We ran r²SCAN on Ba13Mg2 (No. 2) and found that its volume per atom is 60.8 Å3/atom. When Hf5Sn2 (No. 63) is calculated with r²SCAN, the volume per atom is 22.4 Å3/atom. When LaMg5Ag2 (No. 71) is calculated with r²SCAN, the volume per atom is 23.6 Å3/atom. When K2BaNpSe4 (P2/m) is calculated with r²SCAN+rVV10, the volume per atom is 32.4 Å3/atom. When KFe2PdBr8 (No. 8) is calculated with r²SCAN+U+rVV10, the volume per atom is 30.2 Å3/atom. When C20H26CuN4O8 (No. 2) is calculated with r²SCAN+rVV10, the volume per atom is 8.9 Å3/atom. We ran r²SCAN+U on K3MoF8 (No. 15) and found that its volume per atom is 15.8 Å3/atom. When Ba2Zn (I4/mmm) is calculated with r²SCAN+rVV10, the volume per atom is 42.4 Å3/atom. We ran r²SCAN on Zr3MnAl3Ge2 (No. 189) and found that its volume per atom is 17.2 Å3/atom. We ran r²SCAN on Pd5GeSb (P4/mmm) and found that its volume per atom is 16.2 Å3/atom. When NaAlH3BP2O10 (No. 15) is calculated with r²SCAN, the volume per atom is 9.2 Å3/atom. We ran r²SCAN on GdNiGa4 (Cmcm) and found that its volume per atom is 17.0 Å3/atom. When Ni4Pt15Cu (No. 123) is calculated with r²SCAN, the volume per atom is 14.3 Å3/atom. We ran r²SCAN on Fe2Pd5Au5 (No. 12) and found that its volume per atom is 15.6 Å3/atom. When Na3Np2VN6 (C2/m) is calculated with r²SCAN, the volume per atom is 13.2 Å3/atom. We ran r²SCAN+U+rVV10 on TlMn2SbCl8 (No. 12) and found that its volume per atom is 28.0 Å3/atom.